Computed values

Q: What does dielectric-dependent PBE0 give for a-Tm0.9Mg0.1O1.45 deposited on 4H-SiC (remark: a learned potential made the glass; 4f levels left out)?
A: The calculated insulator gap is 5.756 eV.

Task: estimate the dielectric-dependent PBE0 result for a-Lu0.7Sn0.3O1.65 deposited on GaN (remark: a learned potential made the glass).
Answer: calculated insulator gap 4.544 eV

Q: What does dielectric-dependent PBE0 give for amorphous Be0.6Ta0.4O1.6 on 4H-SiC (remark: a learned potential made the glass)?
A: The calculated insulator gap is 6.222 eV.

Task: estimate the dielectric-dependent PBE0 result for a-Hf2Y2O7 deposited on Si (remark: a learned potential made the glass; this method failed its lab check).
Answer: calculated insulator gap 6.184 eV